Calculated properties

[LAK on r2SCAN geometries] low-density a-InGaZnO4 (ρ = 4.75 g/cm³), O atom (bonded to 1 In, 1 Ga and 2 Zn; 2.60 Å from the defect) at an O vacancy holding two H (charge +2; as one H on metal and a hydroxyl; the missing O was bonded to 2 In, 1 Ga and 1 Zn; nearest metals Ga at 1.9 Å, In at 2.2 Å, In at 2.6 Å, Zn at 2.6 Å and Zn at 3.5 Å) (remark: such values missed their lab check; a learned potential made the glass; the sign means little, as η is near 1): ¹⁷O quadrupole coupling constant (C_Q) = -2.26 MHz
[HSE06 on r2SCAN geometries] amorphous GaZnO_x (Ga/Zn = 2/1), O atom (bonded to 3 Ga; 3.96 Å from the defect) at an O vacancy holding one H (charge +1; as H on metal; the missing O was bonded to 3 Ga; nearest metals Ga at 1.8 Å, Ga at 2.0 Å, Ga at 2.3 Å, Zn at 3.2 Å and Ga at 3.3 Å) (remark: such values missed their lab check; a learned potential made the glass): ¹⁷O quadrupole coupling constant (C_Q) = 6.12 MHz
[r2SCAN with semicore states] amorphous InZnO_x (In/Zn = 1/2), O atom (bonded to 3 In and 1 Zn at 2.09 to 2.30 Å), quenched, defect-free, sample ID 2 (remark: such values missed their lab check; a learned potential made the glass): ¹⁷O quadrupole coupling constant (C_Q) = -2.00 MHz
[LAK on r2SCAN geometries] amorphous InZnO_x (In/Zn = 1/1), O atom (bonded to 4 In; 3.70 Å from the defect) at an O vacancy (charge 0; the missing O was bonded to 3 In and 1 Zn; nearest metals Zn at 1.9 Å, In at 2.1 Å, In at 2.2 Å, In at 2.7 Å and Zn at 3.3 Å) (remark: such values missed their lab check; a learned potential made the glass; the structure isn't a minimum in HSE06; it may ionize in a larger cell): ¹⁷O quadrupole coupling constant (C_Q) = 5.72 MHz
[r²SCAN] amorphous In-Ga-Zn oxide (In:Ga:Zn = 2:1:1), O atom (bonded to 4 In; 3.07 Å from the defect) at interstitial H (charge -1; as H on metal; nearest metals Zn at 1.5 Å, Ga at 2.1 Å, In at 2.6 Å, In at 3.2 Å and Ga at 3.5 Å) (remark: such values missed their lab check; a learned potential made the glass; usually not the lowest form at this charge): ¹⁷O quadrupole coupling constant (C_Q) = 2.40 MHz, quadrupole asymmetry parameter η = 0.89
[HSE06 on r2SCAN geometries] amorphous In-Ga oxide (In:Ga = 1:2), O atom (bonded to 2 In and 2 Ga at 1.90 to 2.23 Å), defect-free, quenched sample 1 (remark: such values missed their lab check; a learned potential made the glass): ¹⁷O quadrupole coupling constant (C_Q) = -2.99 MHz
[r²SCAN] amorphous GaZnO_x (Ga/Zn = 1/5), O atom (bonded to 1 Ga and 2 Zn at 1.85 to 1.91 Å), quenched, defect-free, sample ID 2 (remark: such values missed their lab check; a learned potential made the glass): ¹⁷O quadrupole coupling constant (C_Q) = 5.15 MHz, quadrupole asymmetry parameter η = 0.77
[LAK on r2SCAN geometries] amorphous mixed oxide of indium, gallium and zinc in the atomic proportions 2:1:3, O atom (bonded to 3 In and 1 Zn; 3.30 Å from the defect) at an O vacancy (charge 0; the missing O was bonded to 1 In and 2 Zn; nearest metals In at 1.2 Å, Zn at 2.3 Å, Zn at 2.4 Å, In at 3.0 Å and Zn at 3.1 Å) (remark: such values missed their lab check; a learned potential made the glass; includes a lasting rearrangement of the glass): ¹⁷O quadrupole coupling constant (C_Q) = 5.09 MHz